Task: estimate the r2SCAN+rVV10 result for monoclinic GdAs23Te12Se24 [Cm].
Answer: ρ 5.63 g cm⁻³, energy relative to competing phases 22 meV per atom and E_coh 2.98 eV atom⁻¹

Task: estimate the revTPSS result for monoclinic Pt4Ag4Ga [C2/m].
Answer: ρ 14.57 g cm⁻³ and D(E_F) 0.36 per eV per atom